Simulation summary

3R-In2ZnS4, (0001)-plane biaxial strain: +1.5%
functional: r²SCAN+D3(BJ)
remark: without LO-TO splitting
top optical phonon: 368 cm⁻¹

MoSiC2 (#186)
functional: SevenNet-l3i5 (machine-learned potential)
remark: without LO-TO splitting
top optical phonon: 911 cm⁻¹

TaLa3O7 (#20)
functional: PBEsol
remark: without LO-TO splitting
top optical phonon: 807 cm⁻¹

Ba2Au4ZnGaIn2 (C222), -1% biaxial strain in the (001) plane
functional: PBEsol
remark: without LO-TO splitting
top optical phonon: 159 cm⁻¹